Simulation summary

BaIn2O2 [#141] by MACE-MPA-0 (machine-learned potential) => wavenumber of the lowest-lying optical phonon at the Brillouin zone centre (negative if imaginary) -252.1 1/cm
Cs2ZnCl4F [#123] by r2SCAN => volume 31.3 Å3/atom
Hg2InAlI4 [#1] by r2SCAN (remark: without LO-TO splitting) => ω_max(Γ) 337 1/cm
W2Nb [#63], (100) biaxial strain, ε_∥ = +2.4%, ε_⊥ = 0 by rMS-RPBEl => N(E) within ~0.2 eV of E_F 0.457 states/eV per atom
K2PtF4Cl2 [#139] by r2SCAN => wavenumber of the lowest-lying optical phonon at the Brillouin zone centre (negative if imaginary) -76.90 1/cm, mean electronic dielectric constant ε_∞ 2.673, directionally averaged long-wavelength refractive index 1.635, birefringence (n_e − n_o) 0.199
Ti3Pt4 [#139] by MEAM (force field) => volume 15.8 Å3/atom
Y4AsSbBi2 [#10] by PBEsol => N(E) within ~0.2 eV of E_F 0.158 states/eV per atom, Voigt–Reuss–Hill shear modulus 38.23 GPa, VRH Young's modulus 96.15 GPa, Voigt-Reuss-Hill Poisson ratio ν_VRH 0.258, polycrystalline longitudinal sound velocity 4.047 km s⁻¹, isotropic aggregate V_S 2.312 km s⁻¹
Cd2HfO4 [C2/m], +1.5% biaxial strain in the (001) plane by HSE06 (remark: without LO-TO splitting) => ω_max(Γ) 692 1/cm
Hf2CO [#141] by LAK => N(E) within ~0.2 eV of E_F 0.290 states/eV per atom
ordered Y2In0.5Al0.5 [#187] by LDA => volume 25.6 Å3/atom
ordered MgS0.5Te0.5 [#122] by GW (G0W0 from r2SCAN) => calculated energy gap 4.14 eV
Cs2Ba2AsSb [#99], at 1 GPa by PBEsol (remark: doubtful) => mean electronic dielectric constant ε_∞ 7.330, directionally averaged long-wavelength refractive index 2.707